DFT results

CaAl2Te4 [I422], +1% biaxial strain in the (110) plane by HSE06 hybrid DFT -> electron band mass 0.28 m_0
ordered In0.5Ga0.5Bi [#160] by r2SCAN meta-GGA -> crystal density 7.082 g/cm^3, average distance from each atom to its closest neighbor 2.811 Å, cell length a 4.639 Å, lattice constant c 90.96 Å, mean distance between the bismuth site and the 4 closest atoms 2.843 Å
Hf5Ge3 [#193], pressurized to 8 GPa by r2SCAN meta-GGA -> electronic DOS in a window of about ±0.4 eV centered on the Fermi energy 0.429 states/eV per atom
Mg3HfTi2Cu6 [#65] by DFT (PBEsol) -> atomic volume 15 Å³ per atom
Rb2MgH4 [#139] by HSE06 hybrid DFT -> calculated smallest direct gap 4.633 eV, G_Hill 14.95 GPa, E_VRH 35.81 GPa, c11 42.85 GPa, c12 13.22 GPa, c13 9.14 GPa
CsAg2Br3 [Cmcm] by DFT (PBEsol) -> directionally averaged hole effective mass (harmonic mean) 1.063 m_0, G_Hill 4.97 GPa, E_VRH 13.07 GPa, Poisson's ratio (Voigt–Reuss–Hill average) 0.313, longitudinal wave speed c_L in a polycrystal 1.925 km/s
Pu2Rh2In [#127] by DFT-LDA -> electronic DOS in a window of about ±0.2 eV centered on the Fermi energy 2.819 states/eV per atom, spin polarisation in the vicinity of the Fermi level 80.94 %, largest single-site spin moment (m_max) 4.570 μ_B
Fe7InN2 [#225], +0.75% (001) biaxial strain by DFT (PBEsol) -> atomic volume 11 Å³ per atom
C15 ScNi2, pressurized to 10 GPa by r2SCAN meta-GGA -> electronic DOS in a window of about ±0.2 eV centered on the Fermi energy 0.615 states/eV per atom
VTi5C6 [C2/m] by r2SCAN meta-GGA -> electronic DOS in a window of about ±0.4 eV centered on the Fermi energy 0.238 states/eV per atom
U2Cu4Sb5 [#139] by DFT (PBEsol) -> crystal density 9.984 g/cm^3, average distance from each atom to its closest neighbor 2.770 Å, cell length a 4.296 Å, lattice constant c 24.14 Å, Sb-site bond distance averaged over the first neighbor shell 2.873 Å
C10H9BrN2O [#2] by MS-B86bl (remark: doubtful: it includes the strain energy of another functional's geometry) -> enthalpy of formation -0.1 eV per atom
Mg2Cd4Se2S3Te [#8], [100], [010] shear strain component = +3.6% by evGW@r²SCAN -> calculated band-gap energy 2.4 eV
LiCd2InSe4 [#121], +3% (001) biaxial strain by HSE06 hybrid DFT -> ε_⊥ (normal to the (001) plane) -3.958 %
Mn3Ge [#221], [001], [110] shear strain component = +4.5% by DFT (PBEsol) -> net magnetization 1.2 Bohr magnetons per atom [measured: unstrained Mn3Ge (D0_22, I4/mmm): saturation moment per atom = 0.23 μB (298 K, composition Mn3.4Ge)]
Ba2MnP2O8 [C2/m] by r2SCAN meta-GGA -> net magnetization 0.4 Bohr magnetons per atom
C10H6O6 [#15], pressurized to 3 GPa by DD-PBE0 -> calculated band-gap energy 4.3 eV
Cu5Li4 [#139] by PET-OMat-S (machine-learned potential) -> bulk modulus B_0 61 GPa
ordered In0.375Ga0.625Se0.625S0.375 [#156], pressurized to 1 GPa by r²SCAN+D3(BJ) -> atomic volume 24 Å³ per atom
ordered HgS0.25Se0.75 [#25] by DFT (PBEsol) -> bulk modulus B_0 53 GPa
BiNi8CuSn2 [P3m1] by r²SCAN+rVV10 -> electronic DOS in a window of about ±0.4 eV centered on the Fermi energy 0.699 states/eV per atom
PbZnSSe [#186] by MACE-MPA-0 (machine-learned potential) -> atomic volume 29 Å³ per atom
Ni2SnSb [P-6m2] by MS1 -> enthalpy of formation -0.3 eV per atom
Al3Mo2Cu [#123], +2% (001) biaxial strain by r2SCAN meta-GGA -> cell length a 3.347 Å, lattice constant c 8.140 Å, crystal density 6.124 g/cm^3, average distance from each atom to its closest neighbor 2.626 Å, minimum first-shell coordination distance d_min of Mo 2.484 Å, largest Mo–ligand distance in the first coordination shell 2.828 Å
CsLuCdTe3 [#63] by optB88-vdW (remark: doubtful) -> electron band mass 0.43 m_0
MnGe2SeTe2 [#139] by SOGGA11 (remark: not the ground state) -> largest single-site spin moment (m_max) 4.442 μ_B
ordered Mg0.5Zn0.5TiPt2 [#166] by r2SCAN meta-GGA -> enthalpy of formation -0.9 eV per atom
V2Fe2PtNi3 [#107] by r2SCAN meta-GGA -> c13 156.7 GPa, c33 333.1 GPa, c44 126.0 GPa, largest single-site spin moment (m_max) 3.034 μ_B, Poisson's ratio (Voigt–Reuss–Hill average) 0.308, longitudinal wave speed c_L in a polycrystal 5.658 km/s
PbSn2Mg2Te5 [I4mm], +2% uniaxial strain along [110] by HSE06 hybrid DFT -> calculated band-gap energy 0.7 eV
SmNiSi [#109] by PBEsol+U -> net magnetization 1.8 Bohr magnetons per atom
AuRhGeS4 [Imma], -1.5% biaxial strain in the (100) plane by DFT (PBEsol) -> atomic volume 18 Å³ per atom
Ca2AgBiTe4 [#10] by r2SCAN meta-GGA -> mean distance between the tellurium site and the 6 closest atoms 3.161 Å